Compound & Space group & Case & Theory & Remark & Result \\
\hline
wurtzite zinc monoxide & - & Mn_Zn, 1 × 10^20 defects per cm^3, each with charge +1 and 4 unpaired electrons, no phonon scattering by free carriers & HSE06 (partly with r2SCAN force constants) + T-matrix and Boltzmann transport & the same calculation in r2SCAN missed its lab check on dopants that give free carriers; the defect's scattering is probably a little low; leaves out scattering by the defect's spin or reorientation; from a small supercell, whose images affect the defect strongly & mean phonon-defect scattering rate at 1.5 THz (force-constant perturbation only) 4.7 ns⁻¹; mean phonon-defect scattering rate at 2 THz (force-constant perturbation only) 20 ns⁻¹; mean phonon-defect scattering rate at 3 THz (force-constant perturbation only) 31 ns⁻¹; mean phonon-defect scattering rate at 4 THz (force-constant perturbation only) 27 ns⁻¹ \\
4H-carborundum & - & Ti_C, 4H polytype, C(h) site, +1 charge state, 1 unpaired electron, off-site Ti akin to an interstitial adjacent to a vacancy, 1×10^20 cm⁻³ defects, no phonon–carrier scattering & r2SCAN + T-matrix and Boltzmann transport & this method missed its lab check on dopants that give free carriers; the defect's scattering is probably a little low; leaves out scattering by the defect's spin or reorientation & mean phonon-defect scattering rate at 2 THz (force-constant perturbation only) 0.45 ns⁻¹; mean phonon-defect scattering rate at 3 THz (force-constant perturbation only) 2.6 ns⁻¹; mean phonon-defect scattering rate at 4 THz (force-constant perturbation only) 11 ns⁻¹; mean phonon-defect scattering rate at 6 THz (force-constant perturbation only) 150 ns⁻¹; mean phonon-defect scattering rate at 8 THz (force-constant perturbation only) 190 ns⁻¹; mean phonon-defect scattering rate at 12 THz (force-constant perturbation only) 180 ns⁻¹ \\
IGZO & R3m, #160 & Pb_Ga, ordered model, q = +1, n_def = 1×10²⁰ cm⁻³, without phonon-carrier scattering & r2SCAN + T-matrix and Boltzmann transport & this method missed its lab check on dopants that give free carriers; the defect's scattering is probably a little low; the real, disordered material conducts heat much less well & mean phonon-defect scattering rate at 0.5 THz (force-constant perturbation only) 0.0066 ns⁻¹; mean phonon-defect scattering rate at 1 THz (force-constant perturbation only) 0.10 ns⁻¹; mean phonon-defect scattering rate at 1.5 THz (force-constant perturbation only) 0.62 ns⁻¹; mean phonon-defect scattering rate at 2 THz (force-constant perturbation only) 3.8 ns⁻¹; mean phonon-defect scattering rate at 3 THz (force-constant perturbation only) 32 ns⁻¹; mean phonon-defect scattering rate at 4 THz (force-constant perturbation only) 36 ns⁻¹ \\